Simulation summary

With r2SCAN, we obtain for L12 NbRh₃ (spin-restricted) a modulus of rigidity (G) of 159 GPa and a Young's modulus E of 399 GPa.

Calculations on NdIrSi3 (space group I4mm) with r2SCAN yield a modulus of rigidity (G) of 70 GPa and a Young's modulus E of 179 GPa.